Computed values

| Formula | Case | Theory | Remark | Result |
|---|---|---|---|---|
| interstitial-type O defect near the boundary of non-crystalline SiO2 on non-crystalline InGaZnO4 | 0.4 Å into the amorphous InGaZnO4 from interface 2, bonded to 1 O + 1 Si at charge +1, bonded to 1 Si + 1 Zn at charge -2 | HISS | one site in one model; the defect moves or rebonds away from this site; the same calculation in HSE06 missed its lab check | +1/0 trap level above the valence band edge of amorphous InGaZnO4 1.13 eV |
| interstitial-type H defect near the boundary of non-crystalline Al2O3 on non-crystalline InGaZnO4 | depth of 4.5 Å in amorphous InGaZnO4 from interface 1, 1 O neighbor(s) in charge state +1, 1 Ga neighbor(s) in charge state -1 | r²SCAN | one site in one model; one charge is only metastable; the glass itself may hold the carrier; its depth differs with its charge; the same calculation in HSE06 missed its lab check | +1/-1 trap level above the valence band edge of amorphous InGaZnO4 2.30 eV |